Calculated properties

RPBE on r2SCAN geometries gives an Pd atom inserted into amorphous Ta39Al14N47 (largest-void insertion with ionic relaxation, mean of the per-site values) (remark: not checked against measurements; a learned potential made the glass) a solution energy (against bulk Pd) of 0.94 eV.